First-principles data

* Ca2 In4 O1 S7 (R3m): r²SCAN+D3(BJ)-ATM (remark: doubtful: it includes the strain energy of another functional's geometry) E_mix (ref. CaIn2O4 and CaIn2S4, both Fd-3m) 45.38 meV per atom